Calculated properties

Ca2STe (space group R-3m); DFT-PBEsol; volume 27 Å³/atom
Mn2Ge (space group P63/mmc), -0.5% biaxial strain in the (0001) plane; DFT (LDA); magnetic moment 1.7 μB/atom